DFT results

Calculations on K$_{2}$AgRhF$_{6}$ (potassium silver rhodium fluoride) [No. 225] with DFT-PBEsol yield a frequency of the highest optical mode at Γ in the computed cell of 515.5 cm⁻¹.
With DFT-PBEsol, we obtain for B$_{4}$AsP$_{3}$ [No. 8] a Vickers hardness (empirical model) of 23.28 GPa, a polycrystalline longitudinal sound velocity of 10.05 km/s, a transverse elastic wave velocity in the polycrystal of 6.503 km/s and a Debye temperature derived from elastic moduli of 927.4 K.
With DFT-PBEsol, we obtain for Sn$_{3}$HfO$_{8}$ (tin hafnium oxide) [No. 115] (at 2.5 GPa) (remark: without LO-TO splitting) an ω$_{max}$(Γ) of 756 cm⁻¹.
Calculations on RbSnScF$_{6}$ (rubidium tin scandium fluoride) [No. 1] with WC (remark: doubtful: it includes the strain energy of another functional's geometry) yield a heat of formation of -3.11 eV atom⁻¹.
When unstrained BeO (bromellite (wurtzite type), P63mc) is measured, the refractive index is 1.719 (at 589 nm). When unstrained BeO (wurtzite, P63mc) is measured, the exciton binding energy is 175 meV. With HSE06+BSE, we obtain for wurtzite BeO [P63mc] (+1.8% shear strain between [11-20] and [0001]) a binding energy E$_{bind}$ of the lowest momentum-direct exciton of 0.659 eV, an optical gap (lowest bright exciton) of 8.838 eV and a 589 nm refractive index with excitonic contributions included of 1.792.
With DFT-r2SCAN, we obtain for BeCdO$_{2}$ (beryllium cadmium oxide) [No. 122] (at 3 GPa) a change in cell volume of -1.984 %.
With HSEsol, we obtain for AuCu$_{2}$PSe$_{4}$ [No. 121] an atomic volume of 21.0 Å³ per atom.
Calculations on double perovskite NaLa$_{2}$TaO$_{6}$ with DFT-PBEsol yield a calculated direct gap E$_{g}$,dir of 4.100 eV.
Calculations on In$_{4}$N$_{2}$PSb [No. 156] (-1% biaxial strain in the (0001) plane) with r²SCAN+D3(BJ)-ATM (remark: doubtful) yield an E$_{strain}$ of 1.600 meV/atom.
In the lab, NiMn (L1_0, P4/mmm) shows a band gap of 0 eV (a metal, no gap). Calculations on CsCl-type NiMn with rMS-RPBEl yield a calculated band gap E$_{g}$ of 0.00 eV.
Calculations on Y2C [P-3m1] with DFT-PBEsol yield a heat of formation of -0.31 eV atom⁻¹.
Calculations on LiYI$_{4}$ (lithium yttrium iodide) [No. 12] with DFT-r2SCAN yield a calculated direct gap E$_{g}$,dir of 2.763 eV.
With r²SCAN+rVV10, we obtain for Ca2NiPtGa [Imm2] (at 6 GPa) an electronic DOS in a window of about ±0.2 eV centered on the Fermi energy of 0.468 states/eV per atom.
With DFT-r2SCAN, we obtain for the Hf-Zn compound Hf$_{3}$Zn [No. 123] (remark: without LO-TO splitting) an ω$_{max}$(Γ) of 169 cm⁻¹.
With MACE-MPA-0+D3(BJ) (machine-learned potential), we obtain for MgGeO$_{3}$ ilmenite (+3% biaxial strain in the (10-10) plane, other dimensions held) a lowest q = 0 optical phonon frequency ν$_{opt}$ (minus sign if imaginary) of 172.6 cm⁻¹.
Calculations on the Ba-Cu-Zn-Al compound BaCuZnAl [No. 160] with PBEsol+D3(BJ) yield a heat of formation of -0.15 eV atom⁻¹.